When an ordered monolayer of the alcohol C18H38O (R-OH → RO* + H*, R = octadecyl, H* on a surface anion) on pristine (110) surface of rutile TiO2 (2.61 × 10¹⁴ molecules/cm², 1 per cell) is calculated with r²SCAN+rVV10 on rev-vdW-DF2 geometries (remark: this kind of calculation missed its lab check; sensitive to the slab's thickness; such changes were mostly too negative), the change in work function on coating (the step in the vacuum level, with no band bending) is -1.29 eV.

We ran optB88-vdW on rev-vdW-DF2 geometries on an ordered monolayer of the alkyne C10H18 (R-C≡CH → RCC* + ½ H2, R = octyl) on adsorbate-free Rh(111) surface (5.36 × 10¹⁴ molecules/cm², 1 per cell) (remark: this kind of calculation missed its lab check; such changes were mostly too negative; noisy by about 0.05 eV) and found that its change in work function on coating is -1.51 eV.

When an ordered monolayer of the thiol C4H10S (R-SH → RS* + ½ H2, R = butyl) on bare CoSi2(111), ending in a Si-Co-Si trilayer (5.47 molecules per nm², 2 per cell) is calculated with rev-vdW-DF2 (remark: this kind of calculation missed its lab check; such changes were mostly too negative), the change in work function on coating is -2.30 eV.

When an ordered monolayer of the thiol C7H8S (R-SH → RS* + ½ H2, R = benzyl) on adsorbate-free Ag(111) surface (3.97 × 10¹⁴ molecules/cm², 2 per cell) is calculated with optB88-vdW on rev-vdW-DF2 geometries (remark: this kind of calculation missed its lab check; without the metal adatoms that real thiolates bind; such changes were mostly too negative; noisy by about 0.05 eV), the change in work function on coating is -0.59 eV.